First-principles data

When amorphous Fe₇₂Ta₇Si₁₄P₇ (at.%) is calculated with r2SCAN (remark: a learned potential made the glass), the ρ is 7.985 g/cm³, the average coordination number is 12.335, the mean bond length is 2.593 Å and the formation energy is -0.092 eV/atom.
When amorphous (SiO₂)₀.₈₇(Ta₂O₅)₀.₁₃ is calculated with a learned potential, the ρ is 3.326 g/cm³, the atomic number density is 64.276 atoms/nm³ and the coordination number averaged over all cations is 4.257.
We ran r2SCAN+rVV10 on amorphous (ZnO)₀.₅₂(SiO₂)₀.₃(WO₃)₀.₁₈ (remark: a learned potential made the glass) and found that its ρ is 4.760 g/cm³, its E-modulus is 63.015 GPa, its average number of nearest neighbors per cation is 4.320, its mean bond length is 1.850 Å and its formation energy is -2.221 eV/atom.
We ran a learned potential on amorphous As48S52 and found that its ρ is 3.181 g/cm³, its atomic number density is 36.401 atoms/nm³ and its average coordination number is 2.481.
When amorphous (Al₂O₃)₀.₃₆₁(SiO₂)₀.₃₆₁(B₂O₃)₀.₁₄₃(ZrO₂)₀.₁₃₅ is calculated with r2SCAN+rVV10 (remark: a learned potential made the glass), the ρ is 2.88 g/cm³.
When amorphous Si₃₅Se₆₅ (at.%) is calculated with r2SCAN+rVV10 (remark: a learned potential made the glass), the ρ is 3.27 g/cm³.
We ran r2SCAN on amorphous Cu₇₂Nb₂₈ (at.%) (remark: a learned potential made the glass; the alloy has partly unmixed) and found that its ρ is 8.75 g/cm³.
When amorphous Al₂O₃–B₂O₃ (61 mol% Al₂O₃, 39 mol% B₂O₃) is calculated with r2SCAN+rVV10 (remark: a learned potential made the glass), the ρ is 2.67 g/cm³.
When amorphous (SiO₂)₀.₇₄₄(La₂O₃)₀.₁₂₈(MgO)₀.₀₉₃(K₂O)₀.₀₃₅ is calculated with r2SCAN+rVV10 (remark: a learned potential made the glass), the ρ is 3.48 g/cm³.
When amorphous (HfO₂)₀.₃₅₂(ZrO₂)₀.₂₉₇(SrO)₀.₂₅₃(Al₂O₃)₀.₀₉₉ is calculated with r2SCAN+rVV10 (remark: a learned potential made the glass), the ρ is 6.077 g/cm³, the E-modulus is 103.438 GPa, the average number of nearest neighbors per cation is 6.027, the mean bond length is 2.204 Å and the formation energy is -3.543 eV/atom.
We ran r2SCAN+rVV10 on amorphous (SiO₂)₀.₇₈₈(Al₂O₃)₀.₂₁₂ (remark: a learned potential made the glass) and found that its ρ is 2.412 g/cm³, its E-modulus is 83.559 GPa, its average number of nearest neighbors per cation is 4.068, its mean bond length is 1.678 Å and its formation energy is -3.001 eV/atom.
When amorphous (In₂O₃)₀.₈₈₇(HfO₂)₀.₁₁₃ is calculated with r2SCAN+rVV10 (remark: a learned potential made the glass), the ρ is 7.008 g/cm³, the E-modulus is 108.154 GPa, the average number of nearest neighbors per cation is 5.613, the mean bond length is 2.154 Å and the formation energy is -1.901 eV/atom.
When amorphous Ta90Lu10 oxide is calculated with r2SCAN+rVV10 (remark: a learned potential made the glass), the ρ is 7.818 g/cm³, the E-modulus is 96.890 GPa, the average number of nearest neighbors per cation is 5.856, the mean bond length is 2.000 Å and the formation energy is -3.093 eV/atom.
We ran r2SCAN+rVV10 on amorphous Si42Al23Mg23Sr12 oxynitride with 44% N (remark: a learned potential made the glass) and found that its ρ is 3.17 g/cm³.
We ran r2SCAN+rVV10 on amorphous Si₁₆Sb₁₂Te₄₉S₂₃ (at.%) (remark: a learned potential made the glass) and found that its ρ is 4.390 g/cm³, its E-modulus is 15.811 GPa, its average coordination number is 2.500, its mean bond length is 2.537 Å and its formation energy is -0.173 eV/atom.
When amorphous Si52B37Mg11 oxynitride with 17% N is calculated with r2SCAN+rVV10 (remark: a learned potential made the glass), the ρ is 2.329 g/cm³, the E-modulus is 68.451 GPa, the average number of nearest neighbors per cation is 3.677, the mean bond length is 1.624 Å and the formation energy is -2.437 eV/atom.
When amorphous (TiO₂)₀.₇₁(Ta₂O₅)₀.₂₉ is calculated with r2SCAN+rVV10 (remark: a learned potential made the glass), the ρ is 5.89 g/cm³.
When amorphous Hf74Y15Si11 oxide is calculated with r2SCAN+rVV10 (remark: a learned potential made the glass), the ρ is 8.08 g/cm³.
When amorphous Si31As19Se37Te13 is calculated with r2SCAN+rVV10 (remark: a learned potential made the glass), the ρ is 3.76 g/cm³.
We ran r2SCAN+rVV10 on amorphous (HfO₂)₀.₈₇₆(Al₂O₃)₀.₁₂₄ (remark: a learned potential made the glass) and found that its ρ is 8.482 g/cm³, its E-modulus is 161.700 GPa, its average number of nearest neighbors per cation is 6.145, its mean bond length is 2.061 Å and its formation energy is -3.631 eV/atom.
We ran r2SCAN+rVV10 on amorphous Ge36As18Te46 (remark: a learned potential made the glass) and found that its ρ is 5.30 g/cm³.
When amorphous Zr54Ti21Fe18Ni7 is calculated with r2SCAN (remark: a learned potential made the glass), the ρ is 6.48 g/cm³.
When amorphous (Al₂O₃)₀.₆₇₉(La₂O₃)₀.₁₅₆(SiO₂)₀.₁₆₅ is calculated with r2SCAN+rVV10 (remark: a learned potential made the glass), the ρ is 3.793 g/cm³, the E-modulus is 124.987 GPa, the average number of nearest neighbors per cation is 4.939, the mean bond length is 1.974 Å and the formation energy is -3.309 eV/atom.
We ran r2SCAN+rVV10 on amorphous In50Sn50 oxide (remark: a learned potential made the glass) and found that its ρ is 6.79 g/cm³.